{"formula": "GaIn2ScN4", "sg": "Cmmm, orthorhombic", "xc": "SevenNet-l3i5 (machine-learned potential)", "formation enthalpy [eV atom⁻¹]": -0.29}
{"formula": "Al4Zn4Ni4Ho", "sg": "I4/mmm, tetragonal", "xc": "DFT (PBE)", "formation enthalpy [eV atom⁻¹]": -0.45}
{"formula": "Be2Hg3Se2Te3", "sg": "R3m", "xc": "PET-OMat-S (machine-learned potential)", "volume [Å3/atom]": 28.6}
{"formula": "Ba2ErNbO6", "sg": "Fm-3m", "xc": "DFT (r2SCAN)", "largest on-site spin moment [μ_B]": 2.852}
{"formula": "HfK2HF5", "sg": "Amm2, orthorhombic", "xc": "DFT (r2SCAN)", "absorption edge at α = 10 μm⁻¹ [eV]": 5.882, "reflectance at 589 nm [%]": 5.526, "index of refraction at 589 nm": 1.615, "extinction coefficient at 589 nm": 0.000, "index of refraction at 193 nm": 1.726, "extinction coefficient at 193 nm": 0.816}
{"formula": "α-tantalum hemicarbide", "case": "-3% biaxial strain in the (10-10) plane", "xc": "DFT (r2SCAN)", "remark": "doubtful", "mean carrier speed at the Fermi energy [10⁵ m/s]": 4.591}
{"formula": "InB2NAsP", "sg": "Pm, monoclinic", "xc": "hybrid DFT (HSE06)", "calculated min. direct gap [eV]": 0.948, "median energy of optical transitions [eV]": 6.174}
{"formula": "VRuCoPd", "sg": "Pmmm", "xc": "DFT (PBEsol)", "bulk modulus K [GPa]": 268}
{"formula": "post-aragonite calcium carbonate", "case": "at 8 GPa", "xc": "rSCAN", "orientationally averaged effective hole mass (harmonic average) [m_e]": 1.333}
{"formula": "W5Al2", "sg": "R-3m, rhombohedral", "xc": "RPA@r2SCAN", "formation enthalpy [eV atom⁻¹]": 0.12}
{"formula": "O", "sg": "C2/m", "case": "at 3 GPa", "xc": "r2SCAN+D3(BJ)", "remark": "doubtful", "me* [m_e]": 1.38}
{"formula": "CuTa", "sg": "Pm-3m, cubic", "xc": "AM05", "reflectance at 589 nm [%]": 57.57, "index of refraction at 589 nm": 2.971, "extinction coefficient at 589 nm": 3.498, "index of refraction at 193 nm": 1.640, "extinction coefficient at 193 nm": 2.238}
{"formula": "TiK2FCl4", "sg": "P4/mmm, tetragonal", "xc": "DFT (PBEsol)", "reflectance at 589 nm [%]": 8.122, "index of refraction at 589 nm": 1.797, "extinction coefficient at 589 nm": 0.004, "index of refraction at 193 nm": 1.818, "extinction coefficient at 193 nm": 0.539}
{"formula": "Sn2IrCa", "sg": "Cmcm, orthorhombic", "xc": "DFT (r2SCAN)", "volume [Å3/atom]": 22.3}
{"formula": "Cu2MgSiSSe3", "sg": "Cm, monoclinic", "case": "+1.6% biaxial strain in the (001) plane", "xc": "SCAN+rVV10", "orientationally averaged effective hole mass (harmonic average) [m_e]": 0.514}
{"formula": "Ruddlesden-Popper Zr3Ba4S10", "sg": "I4/mmm, tetragonal", "case": "+1.5% uniaxial strain along [110]", "xc": "hybrid DFT (HSE06)", "calculated band gap [eV]": 1.17}